r²SCAN+SOC run on MgIr3 (I4/mmm), neutral Ir vacancy (site 1 of 2), 32-atom cell, Ir-rich (remark: doubtful: it includes the strain energy of another functional's geometry) finished: formation enthalpy = 2.13 eV
hybrid DFT (HSE06) run on Y2RhSn (P21/m) (remark: doubtful: it includes the strain energy of another functional's geometry) finished: formation energy = -0.95 eV atom⁻¹